Calculations on the H_{N} defect in non-crystalline Si42.86N57.14 (at.%) (mean of the individual site values) with HSE (remark: this method missed its lab check in oxides; a learned potential made the glass; only 1 of 6 sites gave a value) yield a vertical level above valence band (charge 0 to +1) of -0.25 eV, a vertical level below conduction band (charge 0 to +1) of 4.39 eV, a vertical level above valence band (charge 0 to -1) of 4.60 eV and a vertical level below conduction band (charge 0 to -1) of -0.12 eV.

With HSE, we obtain for the Ga_{Al} defect in non-crystalline Al25Hf12.5O62.5 (at.%) (mean of the individual site values) (remark: this method missed its lab check; a learned potential made the glass) a vertical level above valence band (charge -1 to 0) of 3.18 eV, a vertical level below conduction band (charge -1 to 0) of 2.54 eV, a vertical level above valence band (charge -2 to -1) of 2.44 eV and a vertical level below conduction band (charge -2 to -1) of 3.29 eV.

Calculations on the Zr_{Hf} defect in non-crystalline Hf33.33O66.67 (at.%) (mean of the individual site values) with HSE (remark: this method missed its lab check; a learned potential made the glass; only 3 of 6 sites gave a value) yield a vertical level above valence band (charge -1 to 0) of 3.88 eV and a vertical level below conduction band (charge -1 to 0) of 1.80 eV.

Calculations on the S_{O} defect in non-crystalline Ti33.33O66.67 (at.%) (mean of the individual site values) with HSE (remark: this method missed its lab check; a learned potential made the glass) yield a vertical level above valence band (charge -1 to 0) of 3.00 eV and a vertical level below conduction band (charge -1 to 0) of 1.24 eV.

Calculations on the Ag_{i} defect in non-crystalline La40O60 (at.%) (mean of the individual site values) with HSE (remark: this method missed its lab check; a learned potential made the glass; only 2 of 5 sites gave a value) yield a vertical level above valence band (charge +1 to +2) of -0.09 eV, a vertical level below conduction band (charge +1 to +2) of 4.83 eV, a vertical level above valence band (charge +1 to 0) of 4.43 eV and a vertical level below conduction band (charge +1 to 0) of 0.28 eV.

Calculations on Ti on Hf's site in amorphous Hf2Si2O5N2 (mean over sites) with HSE (remark: this method missed its lab check in oxides; a learned potential made the glass) yield a vertical level above valence band (charge +1 to 0) of 1.89 eV, a vertical level below conduction band (charge +1 to 0) of 2.54 eV, a vertical level above valence band (charge 0 to -1) of 3.89 eV, a vertical level below conduction band (charge 0 to -1) of 0.49 eV, a vertical level above valence band (charge -1 to 0) of 1.69 eV and a vertical level below conduction band (charge -1 to 0) of 2.70 eV.

Calculations on the Sr_{Si} defect in non-crystalline Si33.33O66.67 (at.%) (mean of the individual site values) with HSE (remark: this method missed its lab check; a learned potential made the glass; HSE06 spreads holes too much in silica) yield a vertical level above valence band (charge -1 to 0) of 1.46 eV, a vertical level below conduction band (charge -1 to 0) of 6.03 eV, a vertical level above valence band (charge -1 to -2) of 6.20 eV, a vertical level below conduction band (charge -1 to -2) of 1.30 eV, a vertical level above valence band (charge -2 to -1) of 2.46 eV and a vertical level below conduction band (charge -2 to -1) of 5.03 eV.

With HSE, we obtain for substitutional vanadium on the Al site in non-crystalline Al40O60 (at.%) (mean of the individual site values) (remark: this method missed its lab check; a learned potential made the glass) a vertical level above valence band (charge +2 to +1) of 2.34 eV, a vertical level below conduction band (charge +2 to +1) of 3.12 eV, a vertical level above valence band (charge +1 to 0) of 4.06 eV, a vertical level below conduction band (charge +1 to 0) of 1.40 eV, a vertical level above valence band (charge 0 to +1) of 0.89 eV and a vertical level below conduction band (charge 0 to +1) of 4.57 eV.

With HSE, we obtain for the C_{i} defect in non-crystalline La18.18Si18.18O63.64 (at.%) (mean of the individual site values) (remark: this method missed its lab check; a learned potential made the glass) a vertical level above valence band (charge +3 to +4) of 0.54 eV, a vertical level below conduction band (charge +3 to +4) of 5.32 eV, a vertical level above valence band (charge +3 to +2) of 4.27 eV, a vertical level below conduction band (charge +3 to +2) of 1.49 eV, a vertical level above valence band (charge +2 to +1) of 5.30 eV and a vertical level below conduction band (charge +2 to +1) of 0.55 eV.

With HSE, we obtain for Sn on Zn's site in amorphous InGaZnO4 (mean over sites) (remark: this method missed its lab check; a learned potential made the glass; only 1 of 6 sites gave a value) a vertical level above valence band (charge +1 to +2) of 1.26 eV and a vertical level below conduction band (charge +1 to +2) of 1.25 eV.

With HSE, we obtain for the N_{O} defect in non-crystalline Y40O60 (at.%) (mean of the individual site values) (remark: this method missed its lab check; a learned potential made the glass) a vertical level above valence band (charge 0 to +1) of 0.22 eV, a vertical level below conduction band (charge 0 to +1) of 4.97 eV, a vertical level above valence band (charge 0 to -1) of 3.40 eV, a vertical level below conduction band (charge 0 to -1) of 1.80 eV, a vertical level above valence band (charge -1 to 0) of 0.95 eV and a vertical level below conduction band (charge -1 to 0) of 4.24 eV.

Calculations on the Cu_{Ta} defect in non-crystalline Ta28.57O71.43 (at.%) (mean of the individual site values) with HSE (remark: this method missed its lab check; a learned potential made the glass; often inside a band) yield a vertical level above valence band (charge -3 to -4) of 5.19 eV and a vertical level below conduction band (charge -3 to -4) of -0.30 eV.

With HSE, we obtain for the N_{i} defect in non-crystalline Ge33.33O66.67 (at.%) (mean of the individual site values) (remark: this method missed its lab check; a learned potential made the glass) a vertical level above valence band (charge -2 to -1) of 2.06 eV and a vertical level below conduction band (charge -2 to -1) of 3.16 eV.

Calculations on the Ge_{Hf} defect in non-crystalline Hf16.67Si16.67O66.67 (at.%) (mean of the individual site values) with HSE (remark: this method missed its lab check; a learned potential made the glass; only 3 of 6 sites gave a value) yield a vertical level above valence band (charge 0 to -1) of 6.03 eV and a vertical level below conduction band (charge 0 to -1) of -0.07 eV.

With HSE, we obtain for the C_{i} defect in non-crystalline Zn20Sn20O60 (at.%) (mean of the individual site values) (remark: this method missed its lab check; a learned potential made the glass; only 1 of 6 sites gave a value) a vertical level above valence band (charge -1 to -2) of 3.24 eV and a vertical level below conduction band (charge -1 to -2) of -0.75 eV.